Calculations on a (331)-oriented cubic ScPtZn2 surface in Fm-3m with r²SCAN yield a specific surface energy of 1.49 J m-2. Calculations on Co2CrGa in Fm-3m with r²SCAN yield a bulk modulus B of 217 GPa.